{"formula": "CuAgSr2S2F2", "sg": "#115", "xc": "evGW0@r2SCAN", "calculated energy band gap [eV]": 2.45}
{"formula": "IrV4Nb", "sg": "#216", "case": "in the NbV4Co lattice", "xc": "HSE06", "calculated energy band gap [eV]": 0.00}
{"formula": "HgCsN3O6", "sg": "#146", "case": "(0001) biaxial strain, ε = -3%", "xc": "PBEsol", "remark": "doubtful: two programs disagree under PBEsol", "calculated energy band gap [eV]": 1.11}
{"formula": "HgNiPt4", "sg": "#123", "xc": "PBEsol", "calculated energy band gap [eV]": 0.00}